First-principles data

harmonic transition-state theory on optB88-vdW//rev-vdW-DF2 predicts that CH3C(C)OH* → CH3CC* + OH* on Ru(0001) (remark: the same calculation in rev-vdW-DF2 missed its lab check on barriers) has a log10 k_fwd (s⁻¹) at 200 °C of 7.0, a log10 k_fwd (s⁻¹) at 300 °C of 8.0, a log10 k_fwd (s⁻¹) at 400 °C of 8.7 and a log10 of the reverse reaction rate per site in s⁻¹ at unit coverages and 300 °C of 3.9.